Simulation summary

GGA-PBEsol run on fcc Ni, Ni-vacancy-assisted migration of Ni-site Zr, path: the lowest for long-range travel (remark: the same calculation in RPBE missed its lab check) finished: ΔP_min, lowest principal value of the transition-state elastic dipole tensor less the orientational average of the ground-state one (P > 0 for expansion) = -2.6 eV, second-largest eigenvalue of the migration dipole tensor P_sad − ⟨Pgs⟩, ground state averaged over its orientations, positive sign for dilation = 2.6 eV, largest principal value of the saddle-point elastic dipole tensor relative to the orientationally averaged ground-state dipole tensor (positive for lattice expansion) = 9.4 eV